Simulation summary

We ran r²SCAN on SrHfBi2Sb4 in P4/mmm (+2% biaxial strain in the (001) plane) (remark: doubtful: it includes the strain energy of another functional's geometry) and found that its energy relative to the unstrained cell is -3.578 meV/atom.

We ran SevenNet-l3i5 (machine-learned potential) on BaSrIrO₄ in I4mm, tetragonal and found that its bulk modulus is 113 GPa.